Formula, Space group, System, Method, Remark, Result
ordered GeS0.5Se1.5, -, nanosheet, PBEsol, -, average distance from each atom to its closest neighbor 2.484 Å; thickness between the outermost atoms 3.050 Å; unit-cell edge length a 3.516 Å; b-axis length 6.116 Å; average distance from the Ge site to its 6 nearest neighbors 2.516 Å
Ba4 Ge1 In2 Mg2 Si3, #42, "uniaxially strained by +1% along [001], zero transverse strain", PBEsol, -, average distance from each atom to its closest neighbor 2.951 Å; shortest Ba–neighbor distance in the first coordination shell 3.587 Å; distance from Ba to its farthest first-shell neighbor 3.657 Å
WMoO6, P21, "+3% uniaxial strain along [100], other dimensions held", PBEsol, -, average distance from each atom to its closest neighbor 1.791 Å; shortest O–neighbor distance in the first coordination shell 1.724 Å; distance from O to its farthest first-shell neighbor 2.020 Å
HfZrTiSiO8, I-4m2, "+2% biaxial strain in the (110) plane, other dimensions held", PBE, -, average distance from each atom to its closest neighbor 1.814 Å; shortest Si–neighbor distance in the first coordination shell 1.666 Å; distance from Si to its farthest first-shell neighbor 1.666 Å
TiZr2O6 (titanium zirconium oxide), #164, same cell size and shape as HfZr2O6, PBE, -, average distance from each atom to its closest neighbor 2.160 Å; average distance from the Ti site to its 8 nearest neighbors 2.154 Å
fcc Er, -, "uniaxially strained by +1.6% along [001], zero transverse strain", PBEsol, -, average distance from each atom to its closest neighbor 3.500 Å; shortest Er–neighbor distance in the first coordination shell 3.500 Å; distance from Er to its farthest first-shell neighbor 3.528 Å
MgFe2O4 (magnesium iron oxide), #141, "+2.4% (100) biaxial strain, out-of-plane dimension fixed", PBEsol, -, average distance from each atom to its closest neighbor 2.010 Å; shortest Fe–neighbor distance in the first coordination shell 2.006 Å; distance from Fe to its farthest first-shell neighbor 2.097 Å
tetragonal perovskite KNbO3, -, "uniaxially strained by +2.4% along [100], zero transverse strain", PBEsol, -, average distance from each atom to its closest neighbor 2.109 Å; shortest K–neighbor distance in the first coordination shell 2.789 Å; distance from K to its farthest first-shell neighbor 2.947 Å
Li2GaAlO4 (lithium gallium aluminum oxide), #12, "+3% (001) biaxial strain, out-of-plane dimension fixed", PBE, -, average distance from each atom to its closest neighbor 2.005 Å; shortest O–neighbor distance in the first coordination shell 1.936 Å; distance from O to its farthest first-shell neighbor 2.248 Å
FeCo3B4 (iron cobalt boride), #6, "uniaxially strained by +1.5% along [001], zero transverse strain", PBE, -, average distance from each atom to its closest neighbor 1.964 Å; shortest B–neighbor distance in the first coordination shell 1.826 Å; distance from B to its farthest first-shell neighbor 1.832 Å
CuNiO4 (copper nickel oxide), -, "nanosheet, +2% in-plane biaxial strain", PBEsol, -, average distance from each atom to its closest neighbor 1.864 Å; thickness between the outermost atoms 1.920 Å; shortest Ni–neighbor distance in the first coordination shell 1.851 Å; distance from Ni to its farthest first-shell neighbor 1.867 Å
La2ScAlO6, I4/m, on the lattice of Lu2ScAlO6, PBEsol, -, average distance from each atom to its closest neighbor 1.968 Å; average distance from the La site to its 4 nearest neighbors 2.413 Å
RuS2 (ruthenium sulfide), #205, same cell size and shape as RuSe2, PBEsol, -, average distance from each atom to its closest neighbor 2.384 Å; average distance from the S site to its 4 nearest neighbors 2.441 Å
ordered Mn3Sn0.5Ge0.5, #123, "uniaxially strained by +1.5% along [100], zero transverse strain", PBE, not the ground state, average distance from each atom to its closest neighbor 2.606 Å; shortest Sn–neighbor distance in the first coordination shell 2.707 Å; distance from Sn to its farthest first-shell neighbor 2.761 Å
ordered Sn0.5Ge0.5, #156, "+2.4% (0001) biaxial strain, out-of-plane dimension fixed", PBEsol, -, average distance from each atom to its closest neighbor 2.644 Å; shortest Sn–neighbor distance in the first coordination shell 2.668 Å; distance from Sn to its farthest first-shell neighbor 2.831 Å
As6 Ga8 P1 Sb1, #25, "+2% (001) biaxial strain, out-of-plane dimension fixed", PBEsol, -, average distance from each atom to its closest neighbor 2.468 Å; shortest Ga–neighbor distance in the first coordination shell 2.400 Å; distance from Ga to its farthest first-shell neighbor 2.624 Å
NbWO4, Pmn21, +4.5% shear strain between [100] and [001], r2SCAN, -, average distance from each atom to its closest neighbor 1.986 Å; shortest O–neighbor distance in the first coordination shell 1.963 Å; distance from O to its farthest first-shell neighbor 2.088 Å
FeCoPtNi, Pmmm, +3.6% shear strain between [001] and [010], PBEsol, -, average distance from each atom to its closest neighbor 2.532 Å; shortest Ni–neighbor distance in the first coordination shell 2.532 Å; distance from Ni to its farthest first-shell neighbor 2.625 Å
W3AlMo2N6 (tungsten aluminum molybdenum nitride), #8, strained +1.5% in shear between [001] and [010], PBE, -, average distance from each atom to its closest neighbor 2.095 Å; shortest W–neighbor distance in the first coordination shell 2.105 Å; distance from W to its farthest first-shell neighbor 2.281 Å
cubic RbCdF3, Pm-3m, +1.5% shear strain between [001] and [110], PBEsol, -, average distance from each atom to its closest neighbor 2.391 Å; shortest Rb–neighbor distance in the first coordination shell 3.110 Å; distance from Rb to its farthest first-shell neighbor 3.143 Å
MoReSe4, -, "sheet, +2% biaxial strain in its plane", PBEsol, -, average distance from each atom to its closest neighbor 2.506 Å; thickness between the outermost atoms 3.509 Å; shortest Se–neighbor distance in the first coordination shell 2.485 Å; distance from Se to its farthest first-shell neighbor 2.590 Å
AgCuAl2, P-6m2, "-1.5% biaxial strain in the (0001) plane, other dimensions held", PBEsol, -, average distance from each atom to its closest neighbor 2.595 Å; shortest Ag–neighbor distance in the first coordination shell 2.765 Å; distance from Ag to its farthest first-shell neighbor 2.807 Å
Cd5HgSe6, Cm, "+2.4% uniaxial strain along [100], other dimensions held", PBEsol, -, average distance from each atom to its closest neighbor 2.656 Å; shortest Se–neighbor distance in the first coordination shell 2.653 Å; distance from Se to its farthest first-shell neighbor 2.686 Å
rock-salt LaN, #225, strained +3% in shear between [110] and [001], r2SCAN, -, average distance from each atom to its closest neighbor 2.650 Å; shortest N–neighbor distance in the first coordination shell 2.650 Å; distance from N to its farthest first-shell neighbor 2.650 Å
HfZrNb2O8 (hafnium zirconium niobium oxide), #6, "uniaxially strained by +1.5% along [001], zero transverse strain", PBEsol, -, average distance from each atom to its closest neighbor 2.073 Å; shortest Nb–neighbor distance in the first coordination shell 2.043 Å; distance from Nb to its farthest first-shell neighbor 2.201 Å
SrPbZr2O6 (strontium lead zirconium oxide), #25, same cell size and shape as CaPbZr2O6, PBEsol, -, average distance from each atom to its closest neighbor 2.120 Å; average distance from the Sr site to its 5 nearest neighbors 2.660 Å
cubic Na3OCl, -, same cell size and shape as Na3OBr, PBE, -, average distance from each atom to its closest neighbor 2.495 Å; average distance from the Cl site to its 12 nearest neighbors 3.259 Å
NbTi3O8 (niobium titanium oxide), #25, "+4.5% (100) biaxial strain, out-of-plane dimension fixed", r2SCAN, -, average distance from each atom to its closest neighbor 1.921 Å; shortest O–neighbor distance in the first coordination shell 1.852 Å; distance from O to its farthest first-shell neighbor 2.145 Å
TiN (titanium nitride), #225, same cell size and shape as ScN, PBEsol, -, average distance from each atom to its closest neighbor 2.232 Å; average distance from the Ti site to its 6 nearest neighbors 2.232 Å
S1 Se1 Sn1, #164, "+1.5% (0001) biaxial strain, out-of-plane dimension fixed", PBE+D3(BJ), -, average distance from each atom to its closest neighbor 2.659 Å; shortest S–neighbor distance in the first coordination shell 2.629 Å; distance from S to its farthest first-shell neighbor 2.629 Å
ordered Ge0.5Sn0.5Se2, -, "nanosheet, +1.6% in-plane biaxial strain", PBE, -, average distance from each atom to its closest neighbor 2.645 Å; thickness between the outermost atoms 3.103 Å; shortest Sn–neighbor distance in the first coordination shell 2.738 Å; distance from Sn to its farthest first-shell neighbor 2.748 Å
Ca3FeN3 (calcium iron nitride), #176, "+1% (0001) biaxial strain, out-of-plane dimension fixed", PBEsol, -, average distance from each atom to its closest neighbor 2.053 Å; shortest Ca–neighbor distance in the first coordination shell 2.457 Å; distance from Ca to its farthest first-shell neighbor 2.608 Å